Calculated properties

Task: estimate the rev-vdW-DF2 result for the band of the antisymmetric Mo-O stretch of O bonded to Mo (one mode per cell) at the reacting site after the step Ge-H* + MoO2Cl2 → Ge-MoO2Cl* + HCl on Ge(100)-(2×1), with one H on each dimer atom (1.3 nm² cell) (remark: not checked against measurements; the product may have lower forms).
Answer: infrared intensity per cell for polarization perpendicular to the surface 6.0 km/mol

Task: estimate the r²SCAN with a full core hole result for an O atom (neighbours Ga at 1.84 Å (which has 5 O), Zn at 2.05 Å (6 O), In at 2.09 Å (5 O)) in amorphous InGaZnO4 (defect-free, quenched sample 2, 1 eV broadening, energy scale calibrated to ZnO's measured peak) (remark: not checked against measurements; a learned potential made the glass).
Answer: peak absorption cross section at the oxygen K edge (1st peak out of 3) 1.09 Mb, oxygen K-edge photoabsorption cross section at peak 2 of 3 0.60 Mb and σ_peak (O K-edge XAS, peak 3 of 3) 0.48 Mb

Q: What does transition-state theory with Eckart tunneling on PW6B95-D3(BJ)//ωB97X-D3(BJ) give for the gas-phase protolysis Mo(N(CH3)2)4 + HCl → Mo(N(CH3)2)3Cl + HN(CH3)2 (remark: the same calculation in ωB97M-V missed its lab check on rates; overstated, as the saddle lies below the reactants)?
A: The log10 of the high-pressure-limit rate constant (cm³ molecule⁻¹ s⁻¹) at 100 °C is -10.8, the log10 of the high-pressure-limit rate constant (cm³ molecule⁻¹ s⁻¹) at 200 °C is -11.0, the log10 of the high-pressure-limit rate constant (cm³ molecule⁻¹ s⁻¹) at 300 °C is -11.1 and the log10 of the high-pressure-limit rate constant (cm³ molecule⁻¹ s⁻¹) at 400 °C is -11.2.

Task: estimate the harmonic transition-state theory on rev-vdW-DF2 result for CH2OH* → CHOH* + H* on the Al-terminated Al3Ta(110) surface (remark: this method missed its lab check on barriers).
Answer: log10(k_f/s⁻¹) at 200 °C -2.2, log10(k_f/s⁻¹) at 300 °C 0.4, log10(k_f/s⁻¹) at 400 °C 2.2 and log10 of the site-normalized backward rate constant in s⁻¹ at unit coverages, 300 °C 8.8